{"compound": "MnFeIr2Co2In2", "space_group": "I222", "method": "DFT (r2SCAN)", "net magnetization [μB/atom]": 1.23}
{"compound": "CoIrTi2", "space_group": "R-3m", "method": "BLYP", "theoretical bandgap [eV]": 0.00}
{"compound": "TaSiGe", "space_group": "P3112", "system": "uniaxial [0001] strain of -2.4%", "method": "DFT (PBEsol)", "V/N [Å^3/atom]": 14.8}
{"compound": "Si4CGe3", "space_group": "P3m1", "method": "r²SCAN+rVV10+SOC", "DOS near EF (about ±0.2 eV) [states/eV per atom]": 0.103}
{"compound": "Zr2HfN", "space_group": "Immm", "system": "biaxial ε∥ = -1.5%, (001) plane", "method": "DFT (r2SCAN)", "longest Zr–neighbour distance in the first coordination sphere [angstrom]": 2.265, "lattice strain perpendicular to the (001) planes [%]": 0.960}
{"compound": "GaIn2As3", "space_group": "C2/m", "system": "pressure: 3 GPa", "method": "DFT (PBEsol)", "longest In–neighbour distance in the first coordination sphere [angstrom]": 3.188, "volumetric strain [%]": -4.568}
{"compound": "Au3Ta", "space_group": "I4/mmm", "method": "hybrid DFT (HSE06)", "c13 [GPa]": 191.3, "c33 [GPa]": 226.3, "c44 [GPa]": 109.6, "Hill-averaged Poisson ratio": 0.377, "longitudinal sound velocity vl (polycrystalline) [km/s]": 3.808, "polycrystalline transverse sound velocity [km/s]": 1.690}
{"compound": "Zn5Li4", "space_group": "I4/mmm", "method": "PET-OMat-S (machine-learned potential)", "V/N [Å^3/atom]": 14.8}